Calculated properties

monoclinic HfO2, hydrogen at an interstitial site adjacent to the oxygen self-interstitial, overall spin moment 1 μB when the defect charge is -2, 0 μB when it is -3, metastable arrangement when it is -2 | r2SCAN meta-GGA (remark: one charge is never the lowest (negative U); the pair isn't bound at some charges; such energies were too low in their lab check) | vertical luminescence energy for conduction-band electron capture, initial defect charge -2 0.59 eV | vertical photoionization energy for electron emission from charge state -3 3.84 eV